DFT results

r²SCAN gives O7P2Th (P2_1) a G-modulus of 19 GPa and a Young's modulus of 50 GPa.

r2SCAN+rVV10 predicts that Al2InN3 (Cmc2_1) has a G-modulus of 103 GPa and a Young's modulus of 261 GPa.

r²SCAN predicts that Mo7TeO24 (P1) has a G-modulus of 54 GPa and a Young's modulus of 119 GPa.

r²SCAN predicts that N2ScZnZr2 (P6_3/mmc) has a G-modulus of 97 GPa and a Young's modulus of 240 GPa.

r²SCAN gives BaCu2S3SeSn (Ama2) a G-modulus of 26 GPa and a Young's modulus of 65 GPa.

r2SCAN+rVV10 gives As2Te3 (Pnn2) a G-modulus of 13 GPa and a Young's modulus of 32 GPa.

r²SCAN gives Ta8Ni33Te8 (P4mm) a G-modulus of 51 GPa and a Young's modulus of 130 GPa.

r2SCAN+U predicts that rutile CoF2 has a G-modulus of 31 GPa and a Young's modulus of 86 GPa. Measurements on CoF2 (P42/mnm) find a shear modulus of 39.22 GPa (rutile, 298 K, Hill average from single-crystal elastic constants, resonance).

r²SCAN predicts that HfI8Zr (C2) has a G-modulus of 4 GPa and a Young's modulus of 11 GPa.

r²SCAN predicts that GeLiY (P-62m) has a G-modulus of 52 GPa and a Young's modulus of 122 GPa.

r2SCAN+rVV10 gives Ac3GeITe2 (I4_122) a G-modulus of 18 GPa and a Young's modulus of 44 GPa.

r²SCAN gives CLi25N23Zr12 (Cm) a G-modulus of 121 GPa and a Young's modulus of 282 GPa.

r²SCAN predicts that CuNiSb2 (Pmma) has a G-modulus of 41 GPa and a Young's modulus of 108 GPa.

r2SCAN+U gives Cr3Fe2O12 (P-1) a G-modulus of 33 GPa and a Young's modulus of 84 GPa.

PBEsol predicts that Cs2Ge5La3Se7Th3 (P1) has a G-modulus of 16 GPa and a Young's modulus of 42 GPa.

r²SCAN gives Na2O4RbV (I-42m) a G-modulus of 21.8 GPa and a Young's modulus of 56.7 GPa.

r²SCAN predicts that MnO4Ti (Cmmm) has a G-modulus of 125 GPa and a Young's modulus of 319 GPa.

r²SCAN predicts that CoGaHfRu (F-43m) has a G-modulus of 106 GPa and a Young's modulus of 271 GPa.

r2SCAN+rVV10 predicts that As2I9Sc (P1) has a G-modulus of 10 GPa and a Young's modulus of 24 GPa.

r²SCAN predicts that As2CaCuY (P6_3mc) has a G-modulus of 49 GPa and a Young's modulus of 119 GPa.

r²SCAN predicts that BBe2F2KO3 (R32) has a G-modulus of 41 GPa and a Young's modulus of 97 GPa.

r²SCAN predicts that Ti8Fe8Co15 (F-43m) has a G-modulus of 95 GPa and a Young's modulus of 240 GPa.

r²SCAN gives SiTiY (P4/nmm) a G-modulus of 61 GPa and a Young's modulus of 151 GPa.

r²SCAN predicts that Ca2HfN4Zr (P2/m) has a G-modulus of 137 GPa and a Young's modulus of 327 GPa.